Calculated properties

β-Si3N4(0001) with 6.0 NH2 and 6.0 NH per nm², band of the symmetric N-H stretch of hydrogen-bonded NH2 bonded to two Si (one mode per cell) at the reacting site after the step N-MoCl4* + NH3 → N-MoCl3(NH2)* + HCl (earlier: MoCl5 binds at N-H and loses Cl as HCl; one surface proton had also moved), 1.5 nm² cell / r2SCAN+rVV10 (remark: such values missed their lab check in r2SCAN+rVV10; the product may have lower forms; rough for a hydrogen-bonded group) / ν<sub>anh</sub> (Morse estimate): 2729 cm^-1
(101)-oriented alpha-cristobalite SiO<sub>2</sub> with 4.9 surface NH<sub>2</sub> sites per nm², band of the symmetric N-H stretch of weakly hydrogen-bonded NH2 bonded to Si (the lower in wavenumber of 2 such; 4 modes per cell) at the reacting site before the step N-H* + HfCl4 → N-HfCl3* + HCl, 1.6 nm² cell / r2SCAN+rVV10 (remark: such values missed their lab check in r2SCAN+rVV10; one of several forms of this termination; rough for a hydrogen-bonded group) / ν<sub>anh</sub> (Morse estimate): 3252 cm^-1